crystal & symmetry & case & theory & remark & a_iso(²⁷Al) [MHz] & ²⁷Al anisotropic hyperfine constant b (A∥ = a + 2b) [MHz] \\
\hline
wurtzite AlN & P63mc & Ru on Al's site, charge 0, spin 1/2, about C1 symmetry, nucleus: Al with 4 N at 1.88 to 1.90 Å, 3.13 Å from the atom with the most spin & PBEsol on HSE06 geometries & the isotropic part lacks core polarization & 12.2 & 0.91 \\
α-aluminium oxide & R-3c & Y_Al–Zn_Al center, charge 0, spin 1/2, about C1 symmetry, nucleus: Al with 6 O at 1.84 to 1.98 Å, 1.87 Å from the atom with the most spin & PBEsol on HSE06 geometries & the isotropic part lacks core polarization & -14.9 & 0.67 \\